[r2SCAN shifted to the HSE06 gap] FeLi6N4 [P4_2/nmc]: calculated excess of the optical onset over the energy gap = 0.74 eV, optical absorption edge at 10 μm⁻¹ (direct transitions only) = 2.60 eV, direct contribution to the absorption coefficient at 589 nm = 0.00 per μm, theoretical maximum power conversion efficiency of a 0.5 μm thick solar cell from direct absorption = 8.7 %
[r2SCAN+rVV10 shifted to the HSE06 gap] C14H9CuN6S [P-1]: calculated excess of the optical onset over the energy gap = 0.44 eV, optical absorption edge at 10 μm⁻¹ (direct transitions only) = 3.22 eV, direct contribution to the absorption coefficient at 589 nm = 1.5 per μm, theoretical maximum power conversion efficiency of a 0.5 μm thick solar cell from direct absorption = 18.1 %
[r2SCAN shifted to the HSE06 gap] Zn2SrAs2 [Pnma]: calculated excess of the optical onset over the energy gap = 0.43 eV, optical absorption edge at 10 μm⁻¹ (direct transitions only) = 2.15 eV, direct contribution to the absorption coefficient at 589 nm = 8.6 per μm, theoretical maximum power conversion efficiency of a 0.5 μm thick solar cell from direct absorption = 21.0 %
[r2SCAN+U shifted to the HSE06 gap] MoCr3Na3O8 [C2/m]: calculated excess of the optical onset over the energy gap = 0.84 eV, optical absorption edge at 10 μm⁻¹ (direct transitions only) = 3.39 eV, direct contribution to the absorption coefficient at 589 nm = 0.071 per μm, theoretical maximum power conversion efficiency of a 0.5 μm thick solar cell from direct absorption = 7.7 %
[r2SCAN+U+rVV10 shifted to the HSE06 gap] TiIn2CsCl6 [C2/m]: calculated excess of the optical onset over the energy gap = 0.82 eV, optical absorption edge at 10 μm⁻¹ (direct transitions only) = 4.67 eV, direct contribution to the absorption coefficient at 589 nm = 0.00 per μm, theoretical maximum power conversion efficiency of a 0.5 μm thick solar cell from direct absorption = 2.4 %
[r2SCAN shifted to the HSE06 gap with spin–orbit coupling] BiHg4Se2Cl5 [P21/c]: calculated excess of the optical onset over the energy gap = 0.12 eV, optical absorption edge at 10 μm⁻¹ (direct transitions only) = 3.38 eV, direct contribution to the absorption coefficient at 589 nm = 0.00 per μm, theoretical maximum power conversion efficiency of a 0.5 μm thick solar cell from direct absorption = 7.9 %
[r2SCAN shifted to the HSE06 gap] Sn2PdRuNb2 [I-42d]: calculated excess of the optical onset over the energy gap = 0.54 eV, optical absorption edge at 10 μm⁻¹ (direct transitions only) = 1.75 eV, direct contribution to the absorption coefficient at 589 nm = 67 per μm, theoretical maximum power conversion efficiency of a 0.5 μm thick solar cell from direct absorption = 18.4 %
[r2SCAN shifted to the HSE06 gap with spin–orbit coupling] Bi2S3 [R-3c]: calculated excess of the optical onset over the energy gap = 0.24 eV, optical absorption edge at 10 μm⁻¹ (direct transitions only) = 1.72 eV, direct contribution to the absorption coefficient at 589 nm = 36 per μm, theoretical maximum power conversion efficiency of a 0.5 μm thick solar cell from direct absorption = 24.8 %
[r2SCAN+rVV10 shifted to the HSE06 gap] C13H10CrO5S [P-1]: calculated excess of the optical onset over the energy gap = 0.21 eV, optical absorption edge at 10 μm⁻¹ (direct transitions only) = 3.15 eV, direct contribution to the absorption coefficient at 589 nm = 0.00 per μm, theoretical maximum power conversion efficiency of a 0.5 μm thick solar cell from direct absorption = 5.3 %
[r2SCAN+rVV10 shifted to the HSE06 gap] NpCdCsSe3 [Cmcm]: calculated excess of the optical onset over the energy gap = 0.16 eV, optical absorption edge at 10 μm⁻¹ (direct transitions only) = 2.41 eV, direct contribution to the absorption coefficient at 589 nm = 0.29 per μm, theoretical maximum power conversion efficiency of a 0.5 μm thick solar cell from direct absorption = 18.4 %
[r2SCAN shifted to the HSE06 gap with spin–orbit coupling] NaFrTe [P4/nmm]: calculated excess of the optical onset over the energy gap = 0.22 eV, optical absorption edge at 10 μm⁻¹ (direct transitions only) = 3.45 eV, direct contribution to the absorption coefficient at 589 nm = 0.00 per μm, theoretical maximum power conversion efficiency of a 0.5 μm thick solar cell from direct absorption = 12.7 %
[r2SCAN+rVV10 shifted to the HSE06 gap] Tl2CeS3 [C2/m]: calculated excess of the optical onset over the energy gap = 0.26 eV, optical absorption edge at 10 μm⁻¹ (direct transitions only) = 1.96 eV, direct contribution to the absorption coefficient at 589 nm = 13 per μm, theoretical maximum power conversion efficiency of a 0.5 μm thick solar cell from direct absorption = 26.3 %
[r2SCAN shifted to the HSE06 gap] Sm4O4Se3 [Amm2] (remark: 4f levels left out): calculated excess of the optical onset over the energy gap = 0.20 eV, optical absorption edge at 10 μm⁻¹ (direct transitions only) = 2.44 eV, direct contribution to the absorption coefficient at 589 nm = 0.00 per μm, theoretical maximum power conversion efficiency of a 0.5 μm thick solar cell from direct absorption = 14.3 %
[r2SCAN+rVV10 shifted to the HSE06 gap] SnGe4Te4Se [R3m]: calculated excess of the optical onset over the energy gap = 0.14 eV, optical absorption edge at 10 μm⁻¹ (direct transitions only) = 1.14 eV, direct contribution to the absorption coefficient at 589 nm = 98 per μm, theoretical maximum power conversion efficiency of a 0.5 μm thick solar cell from direct absorption = 22.1 %
[r2SCAN+rVV10 shifted to the HSE06 gap] Y2SiI2 [P-3m1]: calculated excess of the optical onset over the energy gap = 0.46 eV, optical absorption edge at 10 μm⁻¹ (direct transitions only) = 0.94 eV, theoretical maximum power conversion efficiency of a 0.5 μm thick solar cell from direct absorption = 7.9 %
[r2SCAN+U shifted to the HSE06 gap] Mn3OF6 [P1]: calculated excess of the optical onset over the energy gap = 0.00 eV, optical absorption edge at 10 μm⁻¹ (direct transitions only) = 1.60 eV, direct contribution to the absorption coefficient at 589 nm = 17 per μm, theoretical maximum power conversion efficiency of a 0.5 μm thick solar cell from direct absorption = 31.6 %
[r2SCAN+rVV10 shifted to the HSE06 gap] HfAgCsSe3 [P2_1/m]: calculated excess of the optical onset over the energy gap = 0.40 eV, optical absorption edge at 10 μm⁻¹ (direct transitions only) = 2.83 eV, direct contribution to the absorption coefficient at 589 nm = 1.7 per μm, theoretical maximum power conversion efficiency of a 0.5 μm thick solar cell from direct absorption = 19.8 %
[r2SCAN shifted to the HSE06 gap] TaNpBa2O6 [C2/m]: calculated excess of the optical onset over the energy gap = 0.10 eV, optical absorption edge at 10 μm⁻¹ (direct transitions only) = 1.78 eV, direct contribution to the absorption coefficient at 589 nm = 19 per μm, theoretical maximum power conversion efficiency of a 0.5 μm thick solar cell from direct absorption = 27.3 %
[r2SCAN shifted to the HSE06 gap with spin–orbit coupling] orthorhombic bismuth(III) selenide [Pnma]: calculated excess of the optical onset over the energy gap = 0.02 eV, optical absorption edge at 10 μm⁻¹ (direct transitions only) = 1.43 eV, direct contribution to the absorption coefficient at 589 nm = 44 per μm, theoretical maximum power conversion efficiency of a 0.5 μm thick solar cell from direct absorption = 31.0 %
[r2SCAN+U shifted to the HSE06 gap] SrMoP2O8 [P-1]: calculated excess of the optical onset over the energy gap = 0.03 eV, optical absorption edge at 10 μm⁻¹ (direct transitions only) = 3.75 eV, direct contribution to the absorption coefficient at 589 nm = 0.00 per μm, theoretical maximum power conversion efficiency of a 0.5 μm thick solar cell from direct absorption = 7.5 %
[r2SCAN shifted to the HSE06 gap with spin–orbit coupling] PaTlOS2 [P4/mmm]: calculated excess of the optical onset over the energy gap = 0.04 eV, optical absorption edge at 10 μm⁻¹ (direct transitions only) = 2.50 eV, direct contribution to the absorption coefficient at 589 nm = 2.4 per μm, theoretical maximum power conversion efficiency of a 0.5 μm thick solar cell from direct absorption = 20.7 %
[r2SCAN shifted to the HSE06 gap with spin–orbit coupling] Pa2TeCl8 [C2/m]: calculated excess of the optical onset over the energy gap = 0.01 eV, optical absorption edge at 10 μm⁻¹ (direct transitions only) = 2.19 eV, theoretical maximum power conversion efficiency of a 0.5 μm thick solar cell from direct absorption = 28.9 %
[r2SCAN+rVV10 shifted to the HSE06 gap] RbTlS4 [P1]: calculated excess of the optical onset over the energy gap = 0.13 eV, optical absorption edge at 10 μm⁻¹ (direct transitions only) = 2.75 eV, direct contribution to the absorption coefficient at 589 nm = 0.00 per μm, theoretical maximum power conversion efficiency of a 0.5 μm thick solar cell from direct absorption = 9.9 %
[r2SCAN+rVV10 shifted to the HSE06 gap] PaAuTlTe3 [P2_1/m]: calculated excess of the optical onset over the energy gap = 0.11 eV, optical absorption edge at 10 μm⁻¹ (direct transitions only) = 2.22 eV, direct contribution to the absorption coefficient at 589 nm = 7.5 per μm, theoretical maximum power conversion efficiency of a 0.5 μm thick solar cell from direct absorption = 28.3 %
[r2SCAN+U shifted to the HSE06 gap] WRaF6 [C2/m]: calculated excess of the optical onset over the energy gap = 3.49 eV, optical absorption edge at 10 μm⁻¹ (direct transitions only) = 6.66 eV, direct contribution to the absorption coefficient at 589 nm = 0.00 per μm, theoretical maximum power conversion efficiency of a 0.5 μm thick solar cell from direct absorption = 1.1 %
[r2SCAN shifted to the HSE06 gap] CuPbF5 [C2/c]: calculated excess of the optical onset over the energy gap = 0.00 eV, optical absorption edge at 10 μm⁻¹ (direct transitions only) = 1.86 eV, direct contribution to the absorption coefficient at 589 nm = 46 per μm, theoretical maximum power conversion efficiency of a 0.5 μm thick solar cell from direct absorption = 32.1 %
[r2SCAN+rVV10 shifted to the HSE06 gap] CsMgNpTe3 [Cmcm]: calculated excess of the optical onset over the energy gap = 0.13 eV, optical absorption edge at 10 μm⁻¹ (direct transitions only) = 2.47 eV, theoretical maximum power conversion efficiency of a 0.5 μm thick solar cell from direct absorption = 22.7 %
[r2SCAN+rVV10 shifted to the HSE06 gap] HgInGaTe4 [I-4]: calculated excess of the optical onset over the energy gap = 0.07 eV, optical absorption edge at 10 μm⁻¹ (direct transitions only) = 2.32 eV, direct contribution to the absorption coefficient at 589 nm = 4.9 per μm, theoretical maximum power conversion efficiency of a 0.5 μm thick solar cell from direct absorption = 30.0 %
[r2SCAN+U shifted to the HSE06 gap] trivanadium pentoxide [P-1]: calculated excess of the optical onset over the energy gap = 0.12 eV, optical absorption edge at 10 μm⁻¹ (direct transitions only) = 2.02 eV, direct contribution to the absorption coefficient at 589 nm = 13 per μm, theoretical maximum power conversion efficiency of a 0.5 μm thick solar cell from direct absorption = 23.2 %
[r2SCAN+rVV10 shifted to the HSE06 gap] NbTeS4 [P-1]: calculated excess of the optical onset over the energy gap = 0.20 eV, optical absorption edge at 10 μm⁻¹ (direct transitions only) = 1.40 eV, direct contribution to the absorption coefficient at 589 nm = 16 per μm, theoretical maximum power conversion efficiency of a 0.5 μm thick solar cell from direct absorption = 26.5 %
[r2SCAN+U+rVV10 shifted to the HSE06 gap] Rb4FeSbCl12 [P4/mmm]: calculated excess of the optical onset over the energy gap = 0.33 eV, optical absorption edge at 10 μm⁻¹ (direct transitions only) = 3.96 eV, direct contribution to the absorption coefficient at 589 nm = 0.70 per μm, theoretical maximum power conversion efficiency of a 0.5 μm thick solar cell from direct absorption = 15.7 %
[r2SCAN+U shifted to the HSE06 gap] FeBrO2 [P2/c]: calculated excess of the optical onset over the energy gap = 0.45 eV, optical absorption edge at 10 μm⁻¹ (direct transitions only) = 1.94 eV, direct contribution to the absorption coefficient at 589 nm = 11 per μm, theoretical maximum power conversion efficiency of a 0.5 μm thick solar cell from direct absorption = 18.8 %